Compound  Space group  System  Theory  Remark  Result
Al1 Mn1 Pb1  I4mm  -  PBEsol  without LO-TO splitting  highest-frequency Γ mode without LO–TO splitting 259 1/cm
Ba2CaScSb2  P-4m2  -  HSE06  -  bulk elastic modulus 25 GPa
ordered CdS0.5Se0.5  I-42d  -  HSEsol  -  computed band gap 1.61 eV
Bi3 Cs1 Mg4  P4/mmm  -  MACE-MPA-0 (machine-learned potential)  -  volume per atom 34.6 A^3/atom
Co4Ga3Ge  P4/mmm  -  LDA  -  magnetic moment per atom 0.14 μ_B/atom
CdSnN2 (cadmium tin nitride)  R-3m  -  r2SCAN  -  ΔEf 0.23 eV atom⁻¹
ordered LiTa0.5Nb0.5Se3  R3  -  LAK  doubtful: it includes the strain energy of another functional's geometry  ΔEf -0.86 eV atom⁻¹
LiGeTaO5  C2/c  -  r2SCAN  -  average distance from the Li site to its 7 nearest neighbors 2.520 Å
Sc1 W4 Zr1  F-43m  ε_biax = -2.25% in the (111) plane, all other strains zero  PBEsol  -  lowest optical phonon frequency at Γ (imaginary shown as negative) 130.7 1/cm
In1 N4 Sc2 Y1  C2/m  -  PBEsol  -  lowest optical phonon frequency at Γ (imaginary shown as negative) 116.5 1/cm
TiPt2S5Se  P3m1  -  r2SCAN+D3(BJ)  -  lowest optical phonon frequency at Γ (imaginary shown as negative) 28.30 1/cm
Cu2 Pd1  C2/m  uniaxial strain ∥ [100]: -1.2%  MEAM (force field)  -  lowest optical phonon frequency at Γ (imaginary shown as negative) 113.0 1/cm
Ag1 Ta2  P4/nmm  -  r2SCAN  -  volume per atom 17.7 A^3/atom
C2 Si1 Ti1  R3m  uniaxial strain ∥ [0001]: -1%  PBEsol+DMFT  -  largest screened d-shell local moment in the paramagnetic phase 0.000 μ_B; largest instantaneous d-shell magnetic moment 1.463 μ_B
Bi4 O7  P-1  -  r2SCAN  without LO-TO splitting  highest-frequency Γ mode without LO–TO splitting 650 1/cm
Ag1 Pd1 Sn2  P4/mmm  -  HSE06  without LO-TO splitting  highest-frequency Γ mode without LO–TO splitting 118 1/cm